Computed values

Compound	Symmetry	Theory	Result
CaSnN2	#194	r2SCAN	electronic permittivity by r2SCAN 6.63
NaScTi2O6	Pm	r2SCAN	density 4.14 g/cm³; energy above competing phases 10 meV/atom; cohesive energy 6.42 eV/atom
MgZnTiO4	Imma	r2SCAN	density 4.50 g/cm³; cohesive energy 5.52 eV/atom
Zr3Ir2PtAl3	#189	PBEsol	formation energy -0.97 eV per atom
Y2CBr2	P-3m1	r²SCAN+rVV10, averaged at 300 K	mean hole mass 2.08 mₑ
aluminum thiophosphate	#82	LDA	depth of absorption at 30.4 nm by TDDFT 316.1 nm; depth of absorption at 58.4 nm by TDDFT 18.2 nm; reflectance at 30.4 nm by TDDFT 0.25 %; reflectance at 58.4 nm by TDDFT 10.4 %; depth of absorption at 30.4 nm over that at 58.4 nm 17.4
KNaTi2O5	Cm	r2SCAN	formation energy -2.88 eV per atom
LiPd2CuH	#123	phonons alone in PBEsol, at 300 K	mean free path of electrons at 300 K 20.3 nm
sodium stannite	#19	r²SCAN+rVV10 with independent particles and HSE06's gap	electronic permittivity by independent particles 4.07; Abbe number 9.2; spread of the onset of absorption between polarisations 0.14 eV; limiting solar efficiency of a film 500 nm thick 2.6 %; absorption coefficient at 589 nm 0.00 per μm
Y2Sc2Pb2C	#139	HSE06 with spin-orbit coupling	band gap by HSE06 with spin-orbit coupling 0.00 eV; topological band gap by HSE06 0.00 eV
cesium silver bismuth chloride	#164	r²SCAN+rVV10	lowest optical vibration 36 cm⁻¹; top vibration frequency 260 cm⁻¹
Rb2PtCl2F4	#139	r²SCAN+rVV10	computed band gap 2.15 eV